First-principles data

According to r²SCAN ΔSCF on r²SCAN+rVV10 geometries, a surface Cu atom (bonded to 9 Cu, and to F of the adsorbate; level with the adsorbate-free surface's top heavy atom; one of 5 alike) beside intact adsorbed SnF4 on adsorbate-free Cu (111) facet (coverage 1.14 per nm²) (remark: its lab check passed, but had no case like this; partly dissociated, with a bond stretched by over 18%) has a core-level Cu 2p3/2 binding energy (from the Fermi level, calibrated to one measured line) of 932.40 eV, a core-level Cu 2p3/2 binding-energy shift (relative to the substrate's own line) of -0.40 eV, an initial-state part of the Cu 2p3/2 shift (relative to the substrate's own line) of -0.55 eV and a final-state (screening) part of the Cu 2p3/2 shift (relative to the substrate's own line) of 0.15 eV.